DFT results

HSE run on monoclinic VTiNd2O6 in P21/c finished: formation energy = -3.3 eV/atom
r²SCAN run on tetragonal Sn6Ge in P4/mmm finished: formation energy = 0.2 eV/atom
r²SCAN run on trigonal Ni3CoGe2 in P-3m1 finished: formation energy = -0.2 eV/atom
r²SCAN+rVV10 run on trigonal AlTi3P4 in P3m1 finished: formation energy = -1.1 eV/atom
r²SCAN run on AcFe4Al8 in I4/mmm finished: formation energy = -0.3 eV/atom
r²SCAN+rVV10 run on HfZnP in P3m1 finished: formation energy = -0.8 eV/atom
r²SCAN+U run on orthorhombic VMgBaF6 in Cccm finished: formation energy = -3.7 eV/atom
r²SCAN+rVV10 run on monoclinic CuCo3TaAs4 in Pm finished: formation energy = -0.1 eV/atom
r²SCAN run on trigonal Co9Ta2Hf in P-3m1 finished: formation energy = -0.1 eV/atom
r²SCAN+rVV10 run on monoclinic AlCd4PTe4 in P21 finished: formation energy = -0.5 eV/atom
r²SCAN run on monoclinic TaAu4F5 in P21/m, spin-paired calculation finished: formation energy = -2.0 eV/atom
r²SCAN+rVV10 run on monoclinic TcCCl7 in Cc finished: formation energy = -0.7 eV/atom
r²SCAN run on tetragonal Sc3Cu2S3 in I4/mmm finished: formation energy = -1.4 eV/atom
r²SCAN run on monoclinic MoSc3N5 in C2/m finished: formation energy = -1.5 eV/atom
r²SCAN+U run on Rb2BiCu3F11 in Cm finished: formation energy = -2.3 eV/atom
r²SCAN run on orthorhombic Ga3YN4 in Pca21 finished: formation energy = -0.9 eV/atom
r²SCAN run on trigonal ZrAlFe3MgO9 in P3c1 finished: formation energy = -2.4 eV/atom
r²SCAN+U run on TiRu3O6 in P-1 finished: formation energy = -1.7 eV/atom
r²SCAN+U+rVV10 run on Ta2VO7 in P21 finished: formation energy = -2.9 eV/atom
r²SCAN+rVV10 run on Ag2TeS3 in Cc finished: formation energy = -0.1 eV/atom
r²SCAN+rVV10 run on trigonal TiNiB6N6F6 in P312 finished: formation energy = -2.1 eV/atom
HSE run on orthorhombic Cu2LaBaO4 in Cmmm finished: formation energy = -2.0 eV/atom
HSE run on Rb6As2TeSe3S4 in Cm finished: formation energy = -0.9 eV/atom
r²SCAN+rVV10 run on monoclinic LuNa3Br6 in C2/m, spin-paired calculation finished: formation energy = -1.9 eV/atom
r²SCAN+rVV10 run on trigonal Cu6Y5LuGe6 in P31m finished: formation energy = -0.8 eV/atom
r²SCAN+U run on tetragonal MoCoF5 in I-4 finished: formation energy = -2.5 eV/atom
r²SCAN+U run on orthorhombic Mn2CoZnMgLiO8 in Cmc21 finished: formation energy = -2.0 eV/atom
r²SCAN run on monoclinic ZrCu4O4 in P2/c finished: formation energy = -1.5 eV/atom
r²SCAN run on triclinic TiAlScO5 in P-1 finished: formation energy = -3.5 eV/atom
r²SCAN run on Co2In2Si3 in P4/nmm finished: formation energy = -0.2 eV/atom
r²SCAN run on orthorhombic AgPt3Ti2 in Pbcm finished: formation energy = -0.8 eV/atom
r²SCAN run on trigonal Rh2BaGe2As4 in P-3m1 finished: formation energy = -0.4 eV/atom